With HSE06+D3, we obtain for C10H10Cl2CdN6O2 in P-1, triclinic ((001) plane strained biaxially by -1.2%) a longest H bond length in the first coordination shell of 1.083 angstrom.
With HSE06+D3, we obtain for C2H6Hg in P21/c, monoclinic (pressurized to 2 GPa) a longest H bond length in the first coordination shell of 1.090 angstrom and a volume change of -15.60 %.
Calculations on C12H8Br2AuN4 in P-1, triclinic (pressurized to 10 GPa) with r2SCAN+D3(BJ) yield a longest H bond length in the first coordination shell of 1.080 angstrom and a volume change of -25.58 %.
With HSE06+D3, we obtain for C6H16O14 in P-1, triclinic (pressurized to 2 GPa) a longest H bond length in the first coordination shell of 1.007 angstrom and a volume change of -5.159 %.
With r2SCAN+D3(BJ), we obtain for C2H8N4O3 in P21/c, monoclinic (pressurized to 0.5 GPa) a longest H bond length in the first coordination shell of 1.031 angstrom and a volume change of -2.331 %.
With HSE06+D3, we obtain for C16H12N8Se2 in P-1, triclinic a longest H bond length in the first coordination shell of 1.085 angstrom.
With r2SCAN+D3(BJ), we obtain for C10H8Br2Cl2N2Pd in P-1, triclinic (pressurized to 0.5 GPa) a longest H bond length in the first coordination shell of 1.080 angstrom and a volume change of -3.818 %.
Calculations on C5H11NO5 in Cc (at 4 GPa) with HSE06+D3 yield a longest H bond length in the first coordination shell of 1.088 angstrom and a volume change of -11.89 %.
With r2SCAN+D3(BJ), we obtain for C4H6N4O3S2 in P-1 (-1.5% biaxial strain in the (100) plane) a longest H bond length in the first coordination shell of 1.093 angstrom.
With HSE06+D3, we obtain for C20H17ClN2O4 in P1, triclinic (pressurized to 2 GPa) a longest H bond length in the first coordination shell of 1.089 angstrom and a volume change of -10.08 %.
With rVV10, we obtain for C5H7N11O6 in P-1 (at 3 GPa) a longest H bond length in the first coordination shell of 1.079 angstrom and a volume change of -10.54 %.
With HSE06+D3, we obtain for C6H6Se4 in P21, monoclinic (pressurized to 2 GPa) a longest H bond length in the first coordination shell of 1.097 angstrom and a volume change of -14.61 %.
Calculations on C18H4F4N4S4 in P-1, triclinic (pressurized to 4.5 GPa) with HSE06+D3 yield a longest H bond length in the first coordination shell of 1.079 angstrom and a volume change of -18.11 %.
With HSE06+D3, we obtain for C16H10ZnN4O2 in P-1, triclinic (under uniaxial strain of -2.4% in the [100] direction) a longest H bond length in the first coordination shell of 1.086 angstrom and an average transverse strain of 1.015 %.
Calculations on C20H10N4S2 in P-1, triclinic (pressurized to 2 GPa) with r2SCAN+D3(BJ) yield a longest H bond length in the first coordination shell of 1.081 angstrom and a volume change of -10.03 %.
With r2SCAN+D3(BJ), we obtain for C30H10F6N2O4S2 in P21/c, monoclinic (pressurized to 2 GPa) a longest H bond length in the first coordination shell of 1.081 angstrom and a volume change of -9.824 %.
Calculations on C30H12O4 in P-1, triclinic (pressurized to 4 GPa) with HSE06+D3 yield a longest H bond length in the first coordination shell of 1.081 angstrom and a volume change of -15.41 %.
Calculations on C14H10 in P21 (at 3 GPa) with r2SCAN+D3(BJ) yield a longest H bond length in the first coordination shell of 1.083 angstrom and a volume change of -14.35 %.
With HSE06+D3, we obtain for n-butane (C4H10) (pressurized to 1 GPa) a longest H bond length in the first coordination shell of 1.095 angstrom and a volume change of -9.008 %.
With HSE06+D3, we obtain for C30H18 in C2/c (at 4 GPa) a longest H bond length in the first coordination shell of 1.082 angstrom and a volume change of -17.07 %.
Calculations on C8H4N2S2 in P21/c, monoclinic (pressurized to 2 GPa) with r2SCAN+D3(BJ) yield a longest H bond length in the first coordination shell of 1.081 angstrom and a volume change of -9.865 %.
Calculations on C6NH6Br3 in P21/m (-1% biaxial strain in the (001) plane) with r2SCAN+D3(BJ) yield a longest H bond length in the first coordination shell of 1.084 angstrom.
With HSE06+D3, we obtain for C6H4F8N2O6 in P-1, triclinic (pressurized to 0.5 GPa) a longest H bond length in the first coordination shell of 1.091 angstrom and a volume change of -4.050 %.
With HSE06+D3, we obtain for C4H10N2O4 in P212121 a longest H bond length in the first coordination shell of 1.093 angstrom.